DFT results

HfO2(100) (Pca21) grown on MnF2(100) (P42/mnm) | r²SCAN+rVV10 with HSE06 band edges | band offset VBM(HfO2) − VBM(MnF2) -1.12 eV | band offset CBM(HfO2) − CBM(MnF2) 0.106 eV
ZnS(110) (F-43m) grown on Ta3N5(001) (Cmcm), lattice match 3 | r²SCAN+rVV10 with HSE06 band edges | band offset VBM(ZnS) − VBM(Ta3N5) -0.681 eV | band offset CBM(ZnS) − CBM(Ta3N5) 0.488 eV
Pm-3m CsPbF3(110) on P4mm BaTiO3(100), fit 3 | r²SCAN+rVV10 with HSE06 band edges | band offset VBM(CsPbF3) − VBM(BaTiO3) 1.87 eV | band offset CBM(CsPbF3) − CBM(BaTiO3) 1.35 eV
R-3m NaInSe2(10-14) on F-43m GaAs(110) | r²SCAN+rVV10 with HSE06 band edges | band offset VBM(NaInSe2) − VBM(GaAs) -1.56 eV | band offset CBM(NaInSe2) − CBM(GaAs) -1.09 eV